LAK on r2SCAN geometries predicts that a Ga atom (bonded to 4 O; 3.55 Å from the defect) at an O vacancy holding one H (charge -1; as H on metal; the missing O was bonded to 2 In and 1 Ga; nearest metals Ga at 2.0 Å, In at 2.6 Å, In at 2.9 Å, Ga at 2.9 Å and Zn at 3.3 Å) in a-InGaZnO₄ at a low density of 5.53 g/cm³ (remark: such values missed their lab check; a learned potential made the glass; metals trap two of the electrons, and in HSE06 such forms are almost never as stable as charge +1) has a quadrupole coupling C_Q of ⁷¹Ga of 21.8 MHz.